compound & system & theory & remark & transition-state destabilization relative to the clean surface, both energies referenced to the gas (positive = less stable) [eV] \\
\hline
reaction Ru(C6H6)(chd)* + O* → Ru(cyclo[CCHCHCHCHCH])(chd)* + OH* on Ru(0001) precovered with 7.5 O per nm² & 1.59 nm² cell, chd: 1,3-cyclohexadiene & rev-vdW-DF2 & this method missed its lab check on clean surfaces' barriers; a lower path, on which other bonds change too, may exist; the clean surface's cell may differ in width & 1.16 \\